Computed values

* intermediate of the gas-phase ligand exchange YCp3 + AlCl3 → YCp2Cl + AlCpCl2, S = 0, new bonds formed and old bonds not yet broken: ωB97X-D3(BJ) S − ΣS(free reactants) at 298 K, 1 bar -166.5 J/(mol K), Σq_Hirshfeld (atoms of reactant 1) 0.21 e
* the reactant complex of the gas-phase ligand exchange SiH3N(CH3)2 + TiCl4 → SiH2ClN(CH3)2 + TiHCl3, singlet: ωB97X-D3(BJ) S − ΣS(free reactants) at 298 K, 1 bar -182.8 J/(mol K), r(N–Ti) for the extra bond linking the two reactants 2.33 angstrom, N-Ti MBO (additional reactant–reactant bond) 0.37, Σq_Hirshfeld (atoms of reactant 1) 0.16 e
* reactant complex of the gas-phase protolysis Pt(CH3)Cp(OH)2 + H2O → PtCp(OH)3 + CH4, spin-zero state: ωB97X-D3(BJ) S − ΣS(free reactants) at 298 K, 1 bar -136.3 J/(mol K), Σq_Hirshfeld (atoms of reactant 1) 0.09 e
* reactant complex of the gas-phase ligand exchange Cu(P(CH3)3)Cp + AlCl3 → Cu(P(CH3)3)Cl + AlCpCl2, spin-zero state: ωB97X-D3(BJ) S − ΣS(free reactants) at 298 K, 1 bar -163.6 J/(mol K), Σq_Hirshfeld (atoms of reactant 1) 0.43 e
* intermediate of the gas-phase ligand exchange Ta((CH3)3CN)(N(CH3)2)3 + SiH2I2 → Ta((CH3)3CN)(N(CH3)2)2I + SiH2IN(CH3)2, S = 0, new bonds formed and old bonds not yet broken: ωB97X-D3(BJ) S − ΣS(free reactants) at 298 K, 1 bar -203.8 J/(mol K), Σq_Hirshfeld (atoms of reactant 1) 0.16 e
* the reactant complex of the gas-phase ligand exchange RhH2Cl + BH3 → RhH3 + BH2Cl, singlet: ωB97X-D3(BJ) S − ΣS(free reactants) at 298 K, 1 bar -140.1 J/(mol K), r(Rh–B) for the extra bond linking the two reactants 2.04 angstrom, Rh-B MBO (additional reactant–reactant bond) 0.68, r(H–B) for the extra bond linking the two reactants 1.64 angstrom, H-B MBO (additional reactant–reactant bond) 0.27, Σq_Hirshfeld (atoms of reactant 1) 0.10 e
* intermediate formed when RhCl3 undergoes gas-phase ligand exchange with GeH4 to yield RhHCl2 and GeH3Cl, singlet, Rh–Cl not yet broken, Rh–H already formed, no other reacting bond present: ωB97X-D3(BJ) (remark: a ground state's spin is unsure) S − ΣS(free reactants) at 298 K, 1 bar -137.1 J/(mol K)
* intermediate in the homogeneous gas-phase conversion of W(NH2)3Cl3 and NH3 into W(NH2)4Cl2 and HCl via protolysis, singlet spin state, no reacting bonds other than H–N (old) and W–N (new): ωB97X-D3(BJ) S − ΣS(free reactants) at 298 K, 1 bar -143.1 J/(mol K), Σq_Hirshfeld (atoms of reactant 1) -0.22 e
* encounter complex in the gas-phase protolytic reaction of RhF5I with HI yielding RhF4I2 and HF, doublet state: ωB97X-D3(BJ) (remark: spin-contaminated; a ground state's spin is unsure) S − ΣS(free reactants) at 298 K, 1 bar -120.0 J/(mol K)
* the reactant complex of the gas-phase protolysis Si(CH3)3(N(CH3)2) + CH3C(O)OH → Si(CH3)3(OC(CH3)(O)) + HN(CH3)2, singlet: ωB97X-D3(BJ) S − ΣS(free reactants) at 298 K, 1 bar -167.1 J/(mol K), Σq_Hirshfeld (atoms of reactant 1) 0.11 e